DFT results

Within PBEsol ΔSCF on r2SCAN+rVV10 geometries, a surface Al atom (bonded to 9 Al, and to Ti of the adsorbate; 0.1 Å below the adsorbate-free surface's top heavy atom; one of 2 alike) beside the adsorbed product of the step TiCl4 → TiCl3* + Cl* on bare Al(111) (coverage 0.91 per nm²) (remark: its lab check passed, but had no case like this; the product may have lower forms) is found to have an Al 2p3/2 core-level binding energy (CLBE, Fermi-level reference, aligned to one measured peak) of 72.42 eV and an Al 2p3/2 BE shift from the substrate signal of -0.22 eV.